First-principles data

compound & symmetry & functional & result \\
\hline
Sr2CoSe4 & Pc & r²SCAN & crystallographic density Dx 4.97 g/cm³; energy relative to competing phases 73 meV/atom; cohesive energy 4.06 eV/atom; density of states at the Fermi energy 0.22 per eV per atom \\
tetragonal GeNbO₄ & I4₁md & r²SCAN & crystallographic density Dx 5.98 g/cm³; energy relative to competing phases 110 meV/atom; cohesive energy 5.87 eV/atom \\
tetragonal CrNbO₄ (chromium orthoniobate) & I4₁md & r2SCAN+U & crystallographic density Dx 5.31 g/cm³ \\
rhombohedral F₂NbSe & R32 & r2SCAN+rVV10 & crystallographic density Dx 4.37 g/cm³; energy relative to competing phases 88 meV/atom; cohesive energy 5.16 eV/atom; density of states at the Fermi energy 0.20 per eV per atom \\